First-principles data

With DFT-r2SCAN, we obtain for Al2Se3 (Pna2_1, No. 33) (+1.6% uniaxial strain along [100]) a hole eff. mass (directional harmonic avg.) of 0.392 m_e, an elastic strain energy of 1.502 meV/atom and a stress along the uniaxial loading direction (positive for tension) of 1.393 GPa.